Simulation summary

We ran GGA-PBEsol on ordered ZnSn0.5Ge0.5As0.5Sb1.5 (space group P1) and found that its electronic density of states near the Fermi level (within about 0.2 eV) is 0.031 states/eV per atom.

When Hf5Mn4Ru (space group P4/mmm) is calculated with LDA (remark: doubtful), the wavenumber of the lowest-lying optical phonon at the Brillouin zone centre (negative if imaginary) is 39.74 cm-1.

When AgAsF4 (space group P4/mmm) is calculated with GGA-PBEsol, the calculated electronic band gap is 1.33 eV.

We ran GGA-PBEsol on LiOsBr6 (space group R-3m) (pressurized to 1 GPa) and found that its volume per atom is 30.0 Å³ per atom.